Calculated properties

zinc-blende-phase ZnO alloyed with S on 8.33% of the anion sublattice, no applied stress or strain, modeled with a Zn₄₈O₄₄S₄ cell by r²SCAN+rVV10 -> V/N_cation 24.38 Å³
interstitial O near the a-SiO₂/a-InGaZnO₄ interface, 1.2 Å into the amorphous InGaZnO4 from interface 1, bonded to 1 In + 1 O at charge +2, bonded to 2 Ga + 1 In at charge -2, Fermi level at the VBM of amorphous InGaZnO4, against O2 molecules by HSE (remark: one site in one model; the defect moves or rebonds away from this site; not checked against measurements) -> formation energy, charge state 0 1.28 eV
GaN capped with SiO₂ on its polar surfaces, Ga atom (bonded to 3 N at 1.92 to 1.94 Å and 1 O at 2.01 Å; bonded to the added O; 0.8 Å into the GaN from the interface at the Ga face (0001) of GaN) at a Ga dangling bond (backed by three N) with added OH (charge 0; 0.4 Å into the amorphous SiO2 from the interface at the Ga face (0001) of GaN) in a stack by HSE06 ΔSCF (remark: atoms' shifts narrowly missed their lab check; one small model of the interface) -> Ga 2p core-level shift relative to the same atom in the defect-free structure 1.11 eV
CdTe (F-43m) with Sb on 1.56% of the Te sites (2.3×10²⁰ cm⁻³), periodic array of neutral dopants, at the undoped r2SCAN+rVV10 lattice by r²SCAN (remark: not checked against measurements) -> mean Δa/a0 (free cell) -0.015 %, linear lattice strain per unit dopant concentration -0.65 Å³, calculated strain-only band gap change ΔEg on doping 0.001 eV
near-interface Ga-O bond in amorphous SiO₂/β-Ga₂O₃(2̄01), 0.0 Å into the β-Ga2O3 from interface 1, total charge 0, reaction: Ga-O + H2O → Ga-OH + H-O by r²SCAN + harmonic transition-state theory (remark: one path at one site in one model; the bonds that change differ from those named; only H's modes are counted, with one too many at the saddle; no tunnelling; not checked against measurements) -> forward-rate isotope ratio, H over D, at T = 125 °C 1.2, forward-rate isotope ratio, H over D, at T = 400 °C 1.1, reverse-rate isotope ratio, H over D, at T = 125 °C 1.0, reverse-rate isotope ratio, H over D, at T = 400 °C 1.0
Si(111), with one OH on each top Si atom, ordered monolayer of the aminosilane C12H29NSi (O-H* + R-SiMe2(NMe2) → O-SiMe2R* + HNMe2, R = octyl), packing density 2.23 molecules/nm², 2 per supercell by rev-vdW-DF2 (remark: not checked against measurements) -> monolayer formation energy per molecule from the uncoated substrate and the vapor (negative values favorable) -1.25 eV, grafting energy per unit area from the vapour onto the ungrafted surface (negative = favourable) -2.8 eV/nm²
InP(110) surface without adsorbates, reaction H2S → SH* + H* (dissociative adsorption), cell cross-section 1.47 nm² parallel to the surface by HSE06-D3(BJ)//r²SCAN+rVV10 (remark: not checked against measurements) -> reactant adsorption energy (negative if bound) -0.97 eV, energy change on going from the separated reactants to the product -1.25 eV
bixbyite diindium trioxide, Si interstitial (Siᵢ), defects of charge +4 at 1 × 10²⁰ cm⁻³, no scattering by free electrons or holes by r²SCAN + T-matrix and Boltzmann transport (remark: this method missed its lab check on dopants that give free carriers; the defect's scattering is probably a little low) -> lattice thermal conductivity suppression (1 − κL/κL,0) at 300 K 37 %, 300 K thermal resistivity rise due to defects 43 m K/kW
fluorinated (110)-oriented rutile SnO₂ with a surface fluorine concentration of 9.3 atoms nm⁻², top Sn atom (originally bonded to 5 O and 1 F) carrying 1 OiPr (the surface has 1 F fewer), simulation cell with a 1.29 nm² cross-section parallel to the surface by r²SCAN+rVV10 (remark: a state may be metastable; sensitive to the slab's thickness) -> Bader charge of the Sn atom 2.57 e, net Bader charge of all ligands -0.52 e, outward shift of the Sn atom 0.06 Å, shortest tin–surface bond length 2.10 Å, number of remaining Sn–surface bonds 5
a-InGaZnO₄ (cooling rate 3 K/ps), O atom (bonded to 1 In, 1 Ga and 1 Zn; 3.76 Å from the defect) at interstitial H (charge -1; as H on metal; nearest metals Zn at 1.6 Å, Ga at 1.7 Å, Zn at 3.0 Å, Ga at 3.2 Å and In at 3.3 Å) by LAK on r²SCAN geometries (remark: such values missed their lab check; a learned potential made the glass; usually not the lowest form at this charge) -> ¹⁷O NMR quadrupolar coupling parameter C_Q 5.97 MHz
an O vacancy in amorphous In-Ga oxide (In:Ga = 1:2) by HISS + transition-state theory with r²SCAN prefactors (remark: a learned potential made the glass; not checked against measurements) -> standard deviation over samples of the activation energy of the defect's diffusivity at charge +2, 100 to 400 °C 0.37 eV
rhombohedral lanthanum aluminium oxide [R3̄c], substitutional Ca impurity at the Al site (CaAl) by HSE (remark: the carriers may be the host's own; a charge may not be stable; a further charge may be stable; not checked against measurements) -> highest stable charge state 1 e
orthorhombic yttrium(III) fluoride, substitutional Br impurity at the F site (BrF), Wyckoff 4c, local environment 3 × Y and 8 × F, avg. neighbor distance 2.63 Å by r²SCAN with HSE06 band edges -> zero-phonon energy for electron capture at a centre of charge +1 7.57 eV, lattice relaxation energy for electron capture by the +1 charge state 1.31 eV, average phonon energy ⟨ħω⟩ for electron trapping at a defect of charge +1 47 meV, lower bound on the HR factor for electron capture at charge +1 28.0, classical activation energy for non-radiative electron capture by a centre of charge +1 7.47 eV, emission bandwidth at 300 K for electron capture by a center of charge +1 0.69 eV
HfSiO4 [I41/amd], Cu on Hf's site, net spin 1 μB at charge -2 and 0 μB at charge -3 by HSE (remark: such values missed their lab check) -> lattice relaxation energy in charge state -2, starting from the relaxed structure of charge state -3 1.02 eV, Huang–Rhys factor in charge state -2, starting from the geometry of charge state -3 23, effective phonon frequency ħΩ for charge state -2 in the -2/-3 configuration coordinate diagram 37 meV, lattice relaxation energy in charge state -3, starting from the relaxed structure of charge state -2 0.99 eV, Huang–Rhys factor in charge state -3, starting from the geometry of charge state -2 23, effective phonon frequency ħΩ for charge state -3 in the -2/-3 configuration coordinate diagram 35 meV
polar orthorhombic (Pca21) HfO₂ with Mg on 6.25% of the cation sites and compensating vacancies on 3.12% of the O sites, -2% biaxially strained (001) film, disorder represented by a single Hf₃₀Mg₂O₆₂ SQS, concerted polarization flip via Pbcm as the oxygens pass between cations from one side of their plane to the other by r²SCAN+rVV10 (remark: this method missed its lab check; real films switch at far lower fields) -> ideal coercive field from the steepest point of the switching energy profile, forward 25.5 MV/cm, backward intrinsic coercive field (maximum-slope estimate from the switching path) 15.0 MV/cm
amorphous In-Ga-Zn-O (In:Ga:Zn = 1:4:1), Ga atom (bonded to 4 O; 2.73 Å from the defect) at interstitial H (charge -1; as a hydroxyl; nearest metals In at 2.4 Å, Ga at 2.5 Å, Ga at 2.7 Å, In at 2.8 Å and In at 2.8 Å) by r²SCAN (remark: such values missed their lab check; a learned potential made the glass; metals trap two of the electrons, and in HSE06 such forms are almost never as stable as charge +1; includes a lasting rearrangement of the glass) -> ⁷¹Ga QCC (C_Q) -8.4 MHz, quadrupole asymmetry parameter η 0.42
O₂ adsorbed on Ir(111) already carrying 7.8 CO adsorbates per square nanometre, 1.03 nm² of surface per periodic cell by rev-vdW-DF2 (remark: this method missed its lab check on clean surfaces) -> ΔE_ads (negative for stable adsorption) -1.31 eV, adsorption energy penalty vs. the clean surface (positive = weaker binding) 0.28 eV
amorphous In-Ga-Zn-O (In:Ga:Zn = 2:1:3), O atom (of a hydroxyl; neighbours In at 2.12 Å (which has 5 O), Zn at 2.24 Å (5 O), In at 2.28 Å (6 O); H at 1.009 Å; 1.01 Å from the defect) at interstitial H (charge +1; as a hydroxyl; nearest metals Zn at 2.5 Å, In at 2.7 Å, In at 2.7 Å, In at 2.7 Å and Zn at 2.9 Å), 1 eV broadening applied, energy calibrant: measured ZnO peak by LAK with a full core hole on r²SCAN geometries (remark: such values missed their lab check; a learned potential made the glass; includes a lasting rearrangement of the glass) -> rising-edge energy at 0.25 Mb in the O K-edge absorption spectrum 532.97 eV, absorption-weighted mean photon energy ⟨E⟩ at the O K edge from 528 to 548 eV 539.30 eV, location of the 1st of 2 maxima in the O K-edge absorption cross-section 535.5 eV, absorption peak position E_peak at the O K edge (peak 2 of 2) 539.5 eV
wurtzite zinc monoxide, Na–vacancy complex (NaZn–VO), charge 0, spin 1/2, about Cs symmetry, nucleus: O with 4 Zn at 1.93 to 1.99 Å, 1.93 Å from the atom with the most spin, mean of 2 alike by r²SCAN on HSE06 geometries (remark: this charge is never the stable one; in a test radical the isotropic part was over 25% off the all-electron value) -> isotropic ¹⁷O hyperfine constant A_iso -22.8 MHz, A_dip(¹⁷O) (A∥ = A_iso + 2A_dip) -5.29 MHz
bare Al(111), band of the symmetric C-H stretch of CH3 bonded to N (2 modes per cell) at the reacting site after the step SiMe3* → SiMe2* + Me* (earlier: SiMe3(NMe2) dissociates at its bond to NMe2), 1.1 nm² cell by r²SCAN+rVV10 (remark: not checked against measurements; the product may have lower forms) -> infrared band strength per cell for out-of-plane polarisation 7.7 km/mol
Zn/Hf co-substituted AlN in the layered hexagonal phase, kept flat, with cation-site fractions of 16.7% and 16.7%, respectively, in-plane cell vectors of the wurtzite phase's (0001) plane scaled by -3% biaxial strain, one special quasi-random Al₃₂Zn₈Hf₈N₄₈ cell by DFT-LDA (remark: not checked against measurements) -> ΔE relative to the wurtzite film 503.3 meV per formula unit
monoclinic HfO2 [P21/c], Ba on Hf's site next to F on O's site, charge -3, on the O site with 3 Hf at 2.04 to 2.14 Å, atom: F with 2 Hf at 2.04 to 2.28 Å, 3 O at 2.26 to 2.58 Å and 1 Ba at 2.51 Å, part of the defect by HSE06 ΔSCF on r²SCAN geometries (remark: such values missed their lab check, which had only other elements) -> F 1s core-level binding energy shift relative to substitutional F on the O site in charge state +1 -2.01 eV
bare diamond(100), with symmetric dimers (2×1), etch step F2(g) → 2 F (each on 1 C) (F2 breaking its F-F bond), 1.01 nm² cell by RPBE//r²SCAN+rVV10 (remark: not checked against measurements; its electronic state is in doubt; r2SCAN+rVV10's magnetism here may be an artefact) -> E_rxn (product minus isolated reactants) -6.24 eV
polar orthorhombic (Pca21) HfO₂ with Ti on 6.25% of the cation sites, (001) layer under equibiaxial strain of +1%, one Hf₃₀Ti₂O₆₄ special quasi-random cell, domain-wall-free switching with interchange of spacer and polar sublayers by HSE06 on r²SCAN+rVV10 geometries -> calculated E_gap (at the transition state) 4.5 eV